(010) Sb2 Te3 surface (space group Immm, No. 71), 12.5 Å slab by GGA-PBEsol => work function 4.3 eV [expt.: Sb2 Te3 (R-3m): work function = 4.45 eV (bulk material value)]
stishovite (SiO2) (space group P42/mnm, No. 136), V_Si^{0} center, 24-atom supercell by r²SCAN => largest spin moment on one atom 0.504 μB
Ge1 Se2 Sn1 (space group Pmc21, No. 26), nanosheet, 1L nanosheet by PBE0@PBE => calculated smallest direct gap 2.339 eV
(110) Co1 Fe3 surface (space group P4/mmm, No. 123), 4.0 Å slab by GGA-PBEsol => magnetic moment 2.4 μB/atom
Ge1 O4 Zr1 (space group Cmmm, No. 65) by GGA-PBEsol => lowest optical phonon at the zone centre (negative if imaginary) 122.7 cm⁻¹, mean electronic relative permittivity 4.934, long-wavelength refractive index (mean over directions) 2.221
S1 Se1 Tl2 (space group Ima2, No. 46) by r²SCAN => density 7.673 g/cm³, mean distance to the nearest neighbour 2.820 Å, lattice constant a 6.989 Å, lattice constant b 8.027 Å, lattice constant c 8.021 Å, mean distance from Se to its 2 nearest neighbours 2.693 Å
Ag1 Co1 (space group P4/mmm, No. 123) by GGA-PBE => calculated band gap 0.0 eV
Ir1 Si1 Ta1 (space group Pnma, No. 62), Ru_Ir center, 1 in every 8 substituted by GGA-PBEsol => density of states within about 0.4 eV of the Fermi level 0.349 states/eV per atom